Computed values

According to HSE06, CuYCl₄ (space group I4̄, tetragonal) has a theoretical band gap of 4.48 eV.

At the PBEsol level, HfAl₅ (space group Cmmm, orthorhombic) shows a volume of 16.7 Å³ per atom.

At the HSE06 level, Na₃LiCu₄S₄ (space group C2/m, monoclinic) shows a density of 3.666 g/cm³, a mean distance to the nearest neighbour of 2.488 Å, a lattice constant a of 16.94 Å, a lattice constant b of 3.922 Å, a lattice constant c of 6.817 Å and a β of the conventional cell of 113.6 °.

According to HSE06, Ti₂Ge₃C₅ (space group P3m1, trigonal) (on the lattice of Ti2Si3C5) has a theoretical band gap of 1.61 eV.

According to HSE06, Mn5FeAl3 (space group Fmm2) (remark: doubtful: a missing or small moment may come from starting with too little spin, or none) has a density of states within about 0.4 eV of the Fermi level of 0.618 states/eV per atom and an energy of mixing from Mn2Al and Fe2Al in the I4/mmm structure of 171.9 meV/atom.

According to PBEsol+D3(BJ), GaBi (space group Fm-3m) (remark: without LO-TO splitting) has a highest zone-center phonon of 129 cm⁻¹.

At the HSE06 level, Ta₂IrAl₃ (space group P6₃/mmc, hexagonal) shows a theoretical band gap of 0.00 eV.

According to vdW-DF2, CsGaSbH (space group P3m1, trigonal) has a volume of 31.7 Å³ per atom.

At the PBEsol level, TaNiSi (space group P6̄2m, hexagonal) shows a lowest optical phonon at the zone centre (negative if imaginary) of 108.2 cm⁻¹, a resistivity from phonons at 300 K (in the basal plane) of 196.2 μΩ cm, a resistivity from phonons at 300 K (along c) of 69.42 μΩ cm, an electron-phonon coupling constant λ of 0.638 and an electrons' mean free path at 300 K of 2.024 nm.

According to HSE06, Al₄BN₅ (space group R3m, rhombohedral) has a volume of 9.5 Å³ per atom.

According to PBEsol, CdGeAsSb (space group Cc, monoclinic) (+2% biaxial strain in the (100) plane) (remark: without LO-TO splitting) has a highest zone-center phonon of 236 cm⁻¹.

At the BEEF-vdW level, TiWSSe₃ (space group P3m1, trigonal) shows a density of states within about 0.2 eV of the Fermi level of 0.347 states/eV per atom.